First-principles data

gas-phase reaction GaBr3 + NH3 → GaBr2(NH2) + HBr by r2SCAN-D4//PBE0-D3(BJ) (remark: not checked against measurements) => reaction enthalpy change, ΔH$_{rxn}$ (298 K) 71.6 kJ/mol
loss of one O atom from adsorbed CHCCHO to the Cu(111) surface, leaving CHCCH* and O* by harmonic transition-state theory on RPBE//rev-vdW-DF2 => log10 of the forward rate constant in s⁻¹ at 200 °C -6.9, log10 of the forward rate constant in s⁻¹ at 300 °C -3.4, log10 of the forward rate constant in s⁻¹ at 400 °C -0.9, log10 of the backward rate constant in site⁻¹ s⁻¹ at 300 °C and unit coverages 5.0, base-10 logarithm of the reactive sticking coefficient at 300 °C -15.9